Task: estimate the r²SCAN+SOC result for AgAuIn2Te8 (space group P-1).
Answer: electronic DOS in a window of about ±0.4 eV centered on the Fermi energy 0.383 states/eV per atom

Q: What does DFT-PBEsol give for the (100) surface of MgBeZn2O4 (space group I-42m) (6.6 Å film)?
A: The surface energy per unit area is 2.76 J m-2.

Q: What does sX-LDA give for Zn-site Au (site 2 of 5) in MgTe6Zn5 (space group P3m1) (1 in 15)?
A: The calculated energy gap between occupied and unoccupied states is 0.000 eV.

Q: What does r²SCAN+rVV10 give for Sn-site Bi in O7SnTi3 (space group P21/m) (1 in 4) (remark: doubtful: it includes the strain energy of another functional's geometry)?
A: The energy of substitution is 0.80 eV.

Q: What does PBEsol+D3(BJ) give for O-site Br in rock-salt cadmium oxide (1 in 16)?
A: The electronic DOS in a window of about ±0.4 eV centered on the Fermi energy is 0.039 states/eV per atom.

Task: estimate the DFT-HSE06 result for neutral Ge on the Cu site in CuGe2MnY (space group I-4m2) (25-atom cell, from the pure elements) (remark: doubtful: it includes the strain energy of another functional's geometry).
Answer: E_form 1.34 eV

Q: What does DFT-HSE06 give for C6Cr3Nb2VW2 (space group Pm)?
A: The calculated band-gap energy is 0.00 eV.

Task: estimate the r²SCAN+D3(BJ)-ATM result for Nb-site Zr (14-fold site) in Mo3Nb4W2 (space group P-3m1) (1 in 16).
Answer: energy of substitution 0.54 eV